cubic In₂O₃, Cu_In defect, indium site of S₆ point symmetry, defect with charge +2 e
functional: DFT-HSE06
on-site spring constant k_min of copper in the most compliant direction: 23.0 eV/Å²
on-site IFC of Cu (intermediate axis): 25.6 eV/Å²
largest eigenvalue of the on-site force-constant matrix of Cu: 25.6 eV/Å²

4H-SiC in P63mc, interstitial Cu, 4H polytype, charge +1
functional: DFT-PBEsol
remark: from a small supercell, whose images affect the defect strongly
diagonal element of the isotropic on-site force-constant matrix of Cu: 14.9 eV/Å²